Computed values

formula & system & method & remark & result \\
\hline
gaseous CF3SO3H & name: trifluoromethanesulfonic acid & G0W0@ωB97X-D3(BJ)//ωB97X-D3(BJ) & not checked against measurements & EB of occupied level 12 (numbered from the HOMO, degenerate levels grouped) 21.4 eV; EB of occupied level 13 (numbered from the HOMO, degenerate levels grouped) 21.7 eV; EB of occupied level 14 (numbered from the HOMO, degenerate levels grouped) 23.2 eV; EB of occupied level 15 (numbered from the HOMO, degenerate levels grouped) 25.4 eV; EB of occupied level 16 (numbered from the HOMO, degenerate levels grouped) 32.9 eV; EB of occupied level 17 (numbered from the HOMO, degenerate levels grouped) 33.8 eV \\
gaseous SiCl2(OH)2 & name: dichlorodihydroxysilane & G0W0@ωB97X-D3(BJ)//ωB97X-D3(BJ) & not checked against measurements & EB of occupied level 12 (numbered from the HOMO, degenerate levels grouped) 20.3 eV; EB of occupied level 13 (numbered from the HOMO, degenerate levels grouped) 25.5 eV; EB of occupied level 14 (numbered from the HOMO, degenerate levels grouped) 26.1 eV; EB of occupied level 15 (numbered from the HOMO, degenerate levels grouped) 32.5 eV \\
gaseous B(vinyl)Cl2 & name: dichloro(vinyl)borane & G0W0@ωB97X-D3(BJ)//ωB97X-D3(BJ) & not checked against measurements & EB of occupied level 12 (numbered from the HOMO, degenerate levels grouped) 24.8 eV; EB of occupied level 13 (numbered from the HOMO, degenerate levels grouped) 25.4 eV; EB of occupied level 14 (numbered from the HOMO, degenerate levels grouped) 26.4 eV \\